Pt2In3, (0001) film, about 11 Å thick, with Ga for the outermost In by DFT (r2SCAN) (remark: doubtful) -> work function 4.9 eV
BeCu<sub>2</sub>Cl<sub>4</sub> [I-42m, No. 121], neutral chlorine vacancy defect (v<sub>Cl</sub>), vs. pure elements, 35 atoms/cell by MACE-MPA-0 (machine-learned potential) -> defect formation energy 3.1 eV
In<sub>2</sub>SbSe [P4/mmm, No. 123], (110) facet, 8.9 Å thick layer by DFT (r2SCAN) -> mean distance to the nearest neighbour 2.892 Å, distance between the film's outermost nuclei 6.141 Å, shortest distance between two atoms 2.823 Å
Cd<sub>2</sub>Mn<sub>3</sub>O<sub>8</sub> [C2/m, No. 12], nitrogen-for-oxygen substitution (N<sub>O</sub>) (site 1 of 3), sublattice concentration 1/16 by DFT (r2SCAN) (remark: not the ground state; doubtful) -> net spin moment of the cell 17 μB, largest spin moment on one atom 2.681 μB